First-principles data

* parallel bilayer of BN midway between Ab Bc and Ab Ca stacking, at 4 GPa vertical pressure, sites listed from the bottom up, capitals for anions: r²SCAN+rVV10 (remark: not checked against measurements) energy (enthalpy) relative to Ab Bc stacking 9.29 meV per unit cell, interlayer gap Δz between the interfacial atomic planes 3.082 angstrom